Simulation summary

The reaction Hf(NMe2)4 → C8H23HfN4* + H* (by C-H scission; Hf(NMe2)4 = tetrakis(dimethylamido)hafnium) at a full inhibitor layer of 1-octanethiol (bound by OctSH → C8H17S* + ½ H2; 5.7 per nm²) on bare Ru(0001) (1.57 nm² cell) was studied in r²SCAN+rVV10 (remark: not checked against measurements; a structure isn't fully relaxed; from a constrained structure, not a true saddle; the inhibitors move aside, over an unknown barrier), where its transition-state energy (relative to the separated reactants) equals 4.87 eV, its activation barrier (from the adsorbed state) equals 5.37 eV and its shift of the transition-state energy by the inhibitor (inhibited less uninhibited surface, each at its best site) equals 8.44 eV. The reaction MoCl5 → MoCl5* (between the inhibitors) at a full inhibitor layer of benzenethiol (bound by PhSH → C6H5S* + ½ H2; 2.8 per nm²) on bare TiN(100) (1.78 nm² cell) was studied in r²SCAN+rVV10 (remark: not checked against measurements; a lower path may exist; the inhibitors move aside, over an unknown barrier; the top may be a constrained point on the way into the layer), where its transition-state energy (relative to the separated reactants) equals -0.83 eV and its activation barrier (from the adsorbed state) equals 2.31 eV. The reaction F* + Hf(NMe2)4 → NMe2* + HfF(NMe2)3 (Hf(NMe2)4 = tetrakis(dimethylamido)hafnium) on amorphous HfO2 with a surface F density of 6.7 nm⁻² (surface cell area 1.19 nm²) was studied in ωB97M-V//r²SCAN+rVV10 (remark: not checked against measurements; one patch of a glass that a learned potential made; the slab has a lower form), where its reaction energy (from the separated reactants to the adsorbed products) equals -2.61 eV, its reaction energy (from the separated reactants to the separated products) equals -0.23 eV and its desorption energy of the gaseous product equals 2.38 eV. MoO2Br2 adsorbed on a full inhibitor layer of (dimethylamino)trimethylsilane (bound by SiMe3(NMe2) → SiC5H14N* + ½ H2; 2.0 per nm²), less one molecule per cell, on clean W(110) (surface cell area 1.48 nm²) was studied in transition-state theory on r²SCAN+rVV10 (remark: not checked against measurements; with estimated vibrations), where its Arrhenius activation energy of molecular desorption (400 °C) equals 5.01 eV, its log10 of the prefactor of molecular desorption in s⁻¹ (400 °C) equals 19.1, its log10 of the rate constant of molecular desorption in s⁻¹ (250 °C) equals -29.2, its log10 of the rate constant of molecular desorption in s⁻¹ (400 °C) equals -18.4 and its log10 of the rate constant of molecular desorption in s⁻¹ (550 °C) equals -11.6. Within r²SCAN+rVV10, the reaction MoCl5 → MoCl4* + Cl* at a full inhibitor layer of ethanol (bound by EtOH → C2H5O* + ½ H2; 5.4 per nm²) on clean Co(0001) (surface cell area 1.47 nm²) (remark: not checked against measurements; a product has no bond to the surface, and might desorb) is found to have a reaction energy (from the separated reactants to the adsorbed products) of -2.17 eV. Within HSE06-D3(BJ)//r²SCAN+rVV10, the reaction MoOCl4 → MoOCl3* + Cl* on amorphous SiO2 with a surface F density of 4.1 nm⁻² (surface cell area 1.45 nm²) (remark: r2SCAN+rVV10 missed its lab check on barriers; one patch of a glass that a learned potential made; the slab has a lower form) is found to have an activation barrier (from the adsorbed state) of 2.85 eV and a transition-state energy (relative to the separated reactants) of 1.97 eV. The reaction CoCp(CO)2 → Co(CO)2* + C5H5* (CoCp(CO)2 = dicarbonyl(cyclopentadienyl)cobalt) on clean Cu(111) (surface cell area 0.88 nm²) was studied in optB88-vdW//r²SCAN+rVV10 (remark: not checked against measurements; its electronic state is in doubt; the path was followed in a higher electronic state), where its reaction energy (from the separated reactants to the adsorbed products) equals -0.77 eV. Within transition-state theory on r²SCAN+rVV10, the reaction MoO2(acac)2 → MoO2(acac)* + acac* (opening one of the surface's Si-Si bonds; MoO2(acac)2 = bis(acetylacetonato)dioxomolybdenum) on Si(100)-(2×1):H with one H per dimer atom (cell footprint 2.36 nm², gas pressure set to 10 Pa) (remark: this method missed its lab check on sticking probabilities; a higher saddle may lie on the way; an unconfirmed saddle; with estimated vibrations) is found to have a log10 of the prefactor of the reaction from the adsorbed state in s⁻¹ (250 °C) of 11.5 and a log10 of the rate constant of the reaction from the adsorbed state in s⁻¹ (250 °C) of -5.2. Within optB88-vdW//r²SCAN+rVV10, HfI4 adsorbed on wurtzite CoO(0001) with 5.7 bridging OH per nm² (a model of cobalt's native oxide) (1.40 nm² cell) (remark: not checked against measurements; includes a rearrangement of the surface; this method nearly closes the oxide's gap) is found to have a molecular adsorption energy (negative if bound) of -3.87 eV. Within r²SCAN+rVV10, the reaction Hf(NMe2)4 → C8H23HfN4* + H* (by C-H scission, on the surface's metal atoms; Hf(NMe2)4 = tetrakis(dimethylamido)hafnium) at a full inhibitor layer of butanethiol (bound by BuSH → C4H9S* + ½ H2; 5.0 per nm²) on (2×1)-O/Mo(110) with 1/2 ML of O at 3-fold sites (surface cell area 1.82 nm²) (remark: not checked against measurements; a higher saddle may lie on the way; an unconfirmed saddle; its electronic state is in doubt) is found to have a transition-state energy (relative to the separated reactants) of 3.18 eV, an activation barrier (from the adsorbed state) of 3.90 eV and a shift of the transition-state energy by the inhibitor (inhibited less uninhibited surface, each at its best site) of 5.73 eV. The reaction Ru(acac)(CO)2* + H2 → RuH(CO)2* + Hacac on hydroxylated monoclinic ZrO2(-111), with 4.5 bridging OH per nm², carrying the product of Ru(acac)2(CO)2 → Ru(acac)(CO)2* + acac* (surface cell area 1.33 nm²) was studied in HSE06-D3(BJ)//r²SCAN+rVV10 (remark: not checked against measurements; a higher saddle may lie on the way; the precursor's own reaction is doubtful), where its activation barrier (from the adsorbed state) equals 1.25 eV and its transition-state energy (relative to the separated reactants) equals 1.13 eV. Within rev-vdW-DF2//r²SCAN+rVV10, the reaction Ru(EtCp)* + H2 → RuH(EtCp)* + H* (with that H on an atom that held the fragment) on amorphous Al2O3 carrying chemisorbed O-Ru(EtCp)* (from Ru(EtCp)(NC4H4) + O-H*, pyrrole eliminated), 7.2 OH per nm² (surface cell area 1.11 nm²) (remark: not checked against measurements; one patch of a glass that a learned potential made; the precursor's own reaction is doubtful; the reference surface relaxed to a lower form; the slab has a lower form) is found to have an activation barrier (from the adsorbed state) of 0.96 eV, a transition-state energy (relative to the separated reactants) of 0.78 eV and a reaction energy (from the separated reactants to the adsorbed products) of 0.72 eV. Tetrakis(ethylmethylamido)hafnium adsorbed on OH-functionalized 4H-SiC(0001) with one group on each top-layer Si atom (cell footprint 1.80 nm², gas pressure set to 10 Pa) was studied in transition-state theory on optB88-vdW//r²SCAN+rVV10 (remark: not checked against measurements; on the hexagonally stacked one of this polytype's two terraces), where its log10 of the equilibrium fractional coverage by the intact molecule, ignoring reactions (250 °C) equals -6.7.